First-principles data

rhombohedral Ga5InSb6 (R3), neutral antimony vacancy defect (site 2 of 4), 24-atom cell by r2SCAN => computed E_gap (HOMO-LUMO) 0.000 eV
trirutile Bi2MgO6 by vdW-DF3-opt1 (remark: doubtful: the k-points may have missed a band edge, or a crossing of bands) => computed E_gap (HOMO-LUMO) 0.111 eV
RaSrNiWO6 (F-43m), S substituting for O, 1 in 24 by PBEsol (remark: not the ground state) => computed E_gap (HOMO-LUMO) 0.000 eV
Sr2SeBr2, sulfur atom occupying a bromine lattice site in a sheet, 1 in 14 by HSE06 => computed E_gap (HOMO-LUMO) 1.530 eV, total magnetic moment per cell 1 Bohr magnetons
chalcopyrite SnZnAs2 (I-42d), lead atom occupying a zinc lattice site, 1 in 8 by HSE06 => computed E_gap (HOMO-LUMO) 0.000 eV
beta-PbO2 (P42/mnm), C substituting for O, 3.12% C by LDA => computed E_gap (HOMO-LUMO) 0.000 eV
orthorhombic ZnCd4Mg3O8 (Pmm2), fluorine atom occupying an oxygen lattice site (next to 5 Cd and 1 Zn), 12.5% F by N12 => computed E_gap (HOMO-LUMO) 0.000 eV
orthorhombic CsTe (Pbam), barium atom occupying a cesium lattice site, 6.25% Ba by HSE06 (remark: doubtful: the k-mesh, or the interpolation on it, may be too coarse) => computed E_gap (HOMO-LUMO) 0.075 eV
rhombohedral Lu2O3 (R-3c), nitrogen atom occupying an oxygen lattice site, 1 in 18 by DD-RSH-CAM => computed E_gap (HOMO-LUMO) 4.000 eV, total magnetic moment per cell 1 Bohr magnetons, largest atomic spin magnetic moment 0.566 Bohr magnetons
tetragonal Sn4MnTe5 (I4), neutral copper at an interstitial site, 30-atom cell by TM (remark: not the ground state; doubtful: the moment doesn't fit the electron count, so bands are partly filled on this k-mesh) => computed E_gap (HOMO-LUMO) 0.000 eV
BaSr2Hf3O9 (P4/mmm), neutral Hf vacancy (site 2 of 2), 30-atom cell by HSE06 (remark: doubtful: the run may have ended in a false, metastable or unconverged electronic or spin state) => computed E_gap (HOMO-LUMO) 0.028 eV, largest atomic spin magnetic moment 0.693 Bohr magnetons
triclinic Al5NAs3Sb (P1), bismuth atom occupying an antimony lattice site, 1 in 4 by HSE06 => computed E_gap (HOMO-LUMO) 0.160 eV, computed maximum bandgap in the neighbourhood of the Fermi energy 0.313 eV
TiSe3 (P21/m), P substituting for Se (site 3 of 3), 1 in 24 by r2SCAN+D3(BJ) => computed E_gap (HOMO-LUMO) 0.000 eV
monoclinic Ga4InNAs4 (Cm), neutral gallium vacancy defect (site 3 of 4), 30-atom cell by AM05 (remark: doubtful: the moment doesn't fit the electron count, so bands are partly filled on this k-mesh) => computed E_gap (HOMO-LUMO) 0.000 eV
trigonal Ga3InP3Sb (P3m1), germanium atom occupying a gallium lattice site (next to 1 P and 3 Sb), 1 in 12 by LDA => computed E_gap (HOMO-LUMO) 0.000 eV
ceria (CeO2), carbon atom occupying an oxygen lattice site, 2.5% C by HSE06 => computed E_gap (HOMO-LUMO) 1.504 eV, total magnetic moment per cell 2 Bohr magnetons, largest atomic spin magnetic moment 0.726 Bohr magnetons
monoclinic W2AgYO8 (C2/m), neutral oxygen vacancy defect (site 3 of 5), 24-atom cell by RS-DDH => computed E_gap (HOMO-LUMO) 2.732 eV
rhombohedral FeBiO3 (R3c), silicon atom occupying an iron lattice site, 1 in 6 by HISS => computed E_gap (HOMO-LUMO) 2.489 eV, total magnetic moment per cell 4 Bohr magnetons, largest atomic spin magnetic moment 4.196 Bohr magnetons
rhombohedral Sc4Y3N7 (R-3m) by WC => computed E_gap (HOMO-LUMO) 0.000 eV
monoclinic NbAlO4 (P2/c), magnesium atom occupying an aluminum lattice site, 1 in 8 by HSE06 => computed E_gap (HOMO-LUMO) 0.000 eV
rhombohedral TlLiNa2Cl6 (R3), neutral lithium on the thallium site, 40-atom cell by DD-r2SCANH => computed E_gap (HOMO-LUMO) 4.769 eV
Cu2As2O7 (C2/c), Cl substituting for O (site 1 of 4), 1 in 28 by HSE06 (remark: not the ground state; doubtful: the run may have ended in a false, metastable or unconverged electronic or spin state) => computed E_gap (HOMO-LUMO) 0.000 eV, largest atomic spin magnetic moment 0.723 Bohr magnetons
monoclinic VTi3O8 (P2/m), chlorine atom occupying an oxygen lattice site (site 4 of 4), 1 in 32 by r2SCAN => computed E_gap (HOMO-LUMO) 0.199 eV
Ga4P2AsSb (P2221), Ge substituting for P (site 1 of 2), 1 in 8 by HSE06 => computed E_gap (HOMO-LUMO) 0.000 eV, largest atomic spin magnetic moment 0.185 Bohr magnetons